Computed values

## reduced-density amorphous InGaZnO4 (ρ = 5.24 g cm⁻³), O atom (bonded to 1 In and 2 Ga at 1.85 to 2.18 Å), quenched, defect-free, sample ID 4
LAK on r2SCAN geometries results
remark: such values missed their lab check; a learned potential made the glass
NQCC C_Q for ¹⁷O: 5.70 MHz